With r²SCAN+rVV10, we obtain for H2 Pt1 Rb2 in R-3m a minimum platinum–hydrogen bond distance d<sub>min</sub> of 1.66 Å and a minimum rubidium–hydrogen bond distance d<sub>min</sub> of 2.81 Å.